DFT results

BiMn2Se4 (Cmcm)
functional: r2SCAN
Mn spin moment magnitude (with SOC): 4.14 μ_B
total spin moment (SOC included): 8.94 μB per formula unit

CsCmTe2 (R-3m)
functional: r2SCAN+rVV10
absolute local spin moment on curium including SOC: 6.69 μ_B

CeCI (C2/m)
functional: r2SCAN+rVV10
Ce spin moment magnitude (with SOC): 0.73 μ_B

NaAgPuI6 (P312)
functional: r2SCAN+U
Pu spin moment magnitude (with SOC): 4.18 μ_B

Fr2NiF5 (P4/mmm)
functional: r2SCAN+U
Ni spin moment magnitude (with SOC): 0.91 μ_B

CoPt4 (R-3m)
functional: r2SCAN
Co spin moment magnitude (with SOC): 2.19 μ_B

PaU2PuAs4 (P2/m)
functional: r2SCAN
Pa spin moment magnitude (with SOC): 0.61 μ_B
U spin moment magnitude (with SOC): 2.13 μ_B
Pu spin moment magnitude (with SOC): 4.67 μ_B
total spin moment (SOC included): 1.06 μB per formula unit

Sr7Ir4O19 (P-1)
functional: r2SCAN
Ir spin moment magnitude (with SOC): 0.91 μ_B

K5AmMo4O16 (P2/m)
functional: r2SCAN
Am spin moment magnitude (with SOC): 5.23 μ_B
total spin moment (SOC included): 5.84 μB per formula unit

Rb3AcPu2O9 (C2)
functional: r2SCAN+U
Pu spin moment magnitude (with SOC): 1.84 μ_B

Am8Sb3O8 (C2/m)
functional: r2SCAN
Sb spin moment magnitude (with SOC): 0.26 μ_B
total spin moment (SOC included): 46.85 μB per formula unit

K2CrI4 (I4/mmm)
functional: r2SCAN+U+rVV10
Cr spin moment magnitude (with SOC): 3.82 μ_B
total spin moment (SOC included): 4.01 μB per formula unit